DFT results

methylated amorphous SiO2 (a model of SiOCH), with 2.8 Si-CH3 and 1.4 OH per nm², reaction [CHO2]* + Ru(tmm)(CO)3 → [CHO2]Ru(tmm)(CO)2* + CO (Ru(tmm)(CO)3 = tricarbonyl(trimethylenemethane)ruthenium) at a full inhibitor layer of HCOOH (bound by HCOOH + OH* → CHO2* + H2O; 1.4 per nm²), less one molecule per cell,, 1.45 nm² cell, gas at 10 Pa by transition-state theory on HSE06-D3(BJ)//r2SCAN+rVV10 (remark: not checked against measurements; from a constrained structure, not a true saddle; one patch of a glass that a learned potential made; the slab may have a lower form; with estimated vibrations) → log10 of net reaction events per site per second at 150 °C, disregarding competing reactions -17.9, log10 of net reaction events per site per second at 250 °C, disregarding competing reactions -14.6, log10 of net reaction events per site per second at 350 °C, disregarding competing reactions -12.3
amorphous Si3N4 with 4.3 NH2 and 4.3 NH per 100 Å² of surface, reaction [C5H7O2]* + Hf(OiPr)4 → OiPr* + [C5H7O2]Hf(OiPr)3 (Hf(OiPr)4 = tetraisopropoxohafnium) at a full inhibitor layer of acetylacetone (enol) (bound by Hacac + NH2* → C5H7O2* + NH3; 3.4 per nm²), 1.16 nm² surface unit cell, gas-phase pressure of 10 Pa by transition-state theory on optB88-vdW//r2SCAN+rVV10 (remark: not checked against measurements; crowded by its periodic images; from a constrained structure, not a true saddle; its edge-sharing tetrahedra may be unusually reactive; one patch of a glass that a learned potential made; the final products' energy is unknown; the slab has a lower form; with estimated vibrations) → log10 of net reaction events per site per second at 150 °C, disregarding competing reactions -55.2, log10 of net reaction events per site per second at 250 °C, disregarding competing reactions -45.3, log10 of net reaction events per site per second at 350 °C, disregarding competing reactions -39.1
bare Ru(0001), reaction Ru(dmbd)(CO)3 → Ru(dmbd)(CO)2* + CO* (Ru(dmbd)(CO)3 = tricarbonyl(2,3-dimethylbutadiene)ruthenium) at a full inhibitor layer of ethanol (bound by EtOH → C2H5O* + ½ H2; 5.7 per nm²), less one molecule per cell,, 1.57 nm² cell, gas at 10 Pa by transition-state theory on rev-vdW-DF2//r2SCAN+rVV10 (remark: not checked against measurements; from a constrained structure, not a true saddle; the inhibitors move aside, over an unknown barrier; the rate leaves out the wait in a deeper state, so may be far too fast; the top may be a constrained point on the way into the layer; with estimated vibrations) → log10 of net reaction events per site per second at 150 °C, disregarding competing reactions -20.3, log10 of net reaction events per site per second at 250 °C, disregarding competing reactions -16.9, log10 of net reaction events per site per second at 350 °C, disregarding competing reactions -14.5